SrLaPt2As2 (space group P-3m1), (11-20) surface, 4.3 Å film by GGA-PBEsol => density of states within about 0.2 eV of the Fermi level 0.329 states/eV per atom
yttrium scandium germanide YScGe2 (space group Pmc2_1), neutral antisite Sc on the Y sublattice, cell size N_atoms = 32 by TM => density of states within about 0.4 eV of the Fermi level 0.498 states/eV per atom